DFT results

| Formula | Case | Theory | Remark | Result |
|---|---|---|---|---|
| bare Pt(111) | one impact of a neutral 4 eV Xe atom, incident at 45° from the normal, on a line that passes 1.59 Å from Pt at the top and 1.69 Å from Pt at the top, slab at 0 K, depths below the host's highest atom, negative above it | r2SCAN molecular dynamics | one trajectory, not a mean | kinetic energy of the target slab 1.3 fs into the simulation 0.00 eV; kinetic energy of the target slab 27.2 fs into the simulation 0.00 eV; kinetic energy of the target slab 53.6 fs into the simulation 0.00 eV; kinetic energy of the target slab 80.2 fs into the simulation 0.00 eV; kinetic energy of the target slab 107.7 fs into the simulation 0.02 eV; kinetic energy of the target slab 137.3 fs into the simulation 0.22 eV |
| bare W(100) surface | one impact of a neutral 8 eV He atom, projectile launched perpendicular to the surface, aimed to miss top-layer tungsten by 1.63 Å and tungsten 1.5 Å deep by 1.06 Å, 0 K substrate, depths taken from the highest host atom, negative above it | r2SCAN molecular dynamics | one trajectory, not a mean | kinetic energy of the target slab 101.4 fs into the simulation 0.28 eV |